{"formula": "Pb₂ZrTiO₆ (lead zirconate titanate 50/50)", "sg": "P4mm", "xc": "DFT (PBE)", "cell volume per atom [Å³/atom]": 14.2}
{"formula": "ordered Ge₀.₇₅Si₀.₂₅", "sg": "P3m1", "case": "-1% uniaxial strain along [0001]", "xc": "DFT (PBE)", "ΔE vs. the undeformed cell [meV atom⁻¹]": 1.135, "uniaxial stress σ (positive in tension) [GPa]": -1.574}
{"formula": "Pb₂NiV₂O₈", "sg": "P2₁/m", "xc": "r2SCAN meta-GGA", "highest spin magnetic moment among all atomic sites [μB]": 1.630}
{"formula": "Ga₇P₆As", "sg": "R3m", "xc": "PET-MAD-S 1.6 (machine-learned potential)", "shear modulus (VRH average) [GPa]": 47.69, "Young's modulus E in the Hill approximation [GPa]": 118.2, "elastic constant C11 [GPa]": 148.2, "elastic constant C12 [GPa]": 44.16, "elastic constant C13 [GPa]": 34.59, "elastic constant C33 [GPa]": 158.4}
{"formula": "Cd₃Be₃SSe₅", "sg": "P3m1", "xc": "DFT (PBEsol)", "calculated bandgap [eV]": 0.84}
{"formula": "GaAlSb2", "sg": "R3m", "xc": "DFT (PBE)", "shear modulus (VRH average) [GPa]": 29.46, "Young's modulus E in the Hill approximation [GPa]": 72.90, "elastic constant C11 [GPa]": 90.18, "elastic constant C12 [GPa]": 26.51, "elastic constant C13 [GPa]": 21.96, "elastic constant C33 [GPa]": 94.86}
{"formula": "PbIBr (lead bromoiodide)", "sg": "P4/nmm", "xc": "DFT (PBE)", "remark": "without LO-TO splitting", "highest Γ-point phonon frequency [cm⁻¹]": 109}
{"formula": "MoTiC2", "sg": "P3m1", "case": "on the lattice of MoSiC2", "xc": "DFT-LDA", "mean density of states in a window of roughly ±0.2 eV centred on EF [states/eV per atom]": 0.515}
{"formula": "Pb3ZrTi2O9", "sg": "P4mm", "case": "+2% biaxial strain in the (001) plane", "xc": "rSCAN", "calculated bandgap [eV]": 1.96}
{"formula": "Hg5SSe2Te2", "sg": "Imm2", "xc": "Stillinger-Weber (force field)", "bulk modulus B0 [GPa]": 49}
{"formula": "Bi₂InSbSe₆", "case": "atomically thin sheet", "xc": "PBEsol+D3(BJ)", "remark": "doubtful", "electron affinity [eV]": 5.02}
{"formula": "HfRhGe", "sg": "P-62m", "case": "+2% biaxial strain in the (0001) plane, other dimensions held", "xc": "r2SCAN meta-GGA", "mean density of states in a window of roughly ±0.2 eV centred on EF [states/eV per atom]": 0.629, "mean in-plane stress σ∥ (positive = tensile) [GPa]": 7.471}
{"formula": "B1 indium mononitride", "xc": "MACE-MPA-0 (machine-learned potential)", "shear modulus (VRH average) [GPa]": 94.08, "Young's modulus E in the Hill approximation [GPa]": 238.5, "elastic constant C11 [GPa]": 275.2, "elastic constant C12 [GPa]": 118.7, "elastic constant C44 [GPa]": 106.4, "isotropic Poisson ratio (VRH)": 0.267}
{"formula": "ordered Na₀.₅Li₀.₅S", "sg": "P3m1", "case": "-0.75% biaxial strain in the (0001) plane", "xc": "DFT (PBEsol)", "cell volume per atom [Å³/atom]": 18.8}
{"formula": "In₃NPAs", "sg": "P3m1", "xc": "PBEsol+SOC", "calculated bandgap [eV]": 0.00}
{"formula": "ordered Sn₀.₅Ge₀.₅O₂", "sg": "P2/c", "case": "-3.6% biaxial strain in the (100) plane", "xc": "r2SCAN meta-GGA", "unit-cell edge length a [Å]": 4.714, "b-axis length [Å]": 5.317, "c lattice constant [Å]": 4.811, "theoretical density [g/cm^3]": 7.040, "nearest-neighbor distance averaged over all atoms [Å]": 1.877, "shortest bond length from O to its first coordination sphere [Å]": 1.829}